Simulation summary

Task: estimate the rev-vdW-DF2 result for the band of the bend of OH bonded to Si (mixed with the Si-O stretch of OH bonded to Si; motion of the slab's own bonds; 3 modes per cell) at the reacting site after the step O-SiMe3* + HfCl4 → O-HfCl3* + SiMe3Cl (earlier: SiMe3(NMe2) binds at O-H and loses NMe2 as HNMe2) on α-cristobalite SiO2(101) surface with 4.9 single silanol groups per nm² (1.6 nm² cell) (remark: not checked against measurements; the product may have lower forms; less sure, as it couples to atoms that were held).
Answer: IR intensity per cell from the dynamic dipole normal to the surface 150 km/mol